We ran rev-vdW-DF2//r2SCAN+rVV10 on GaMe3 adsorbed on aminated monoclinic HfO2(001), with 3.8 bridging NH2 and 3.8 bridging OH per nm² (adsorbed without dissociation, 0.95/nm²) (remark: not checked against measurements; the surface is metastable, as it has a lower form) and found that its adsorption energy (negative if bound) is -0.80 eV.

We ran HSE06-D3//r2SCAN+rVV10 on CF2 adsorbed on amorphous SiO2 with 2.1 OSiMe3 and 2.1 OH per nm² (coverage 0.69 per nm², intact) (remark: not checked against measurements; one small patch, and a learned potential made the glass; the surface is metastable, as it has a lower form; at best metastable, as a reacted form is lower in r2SCAN+rVV10) and found that its adsorption energy (negative if bound) is -0.25 eV.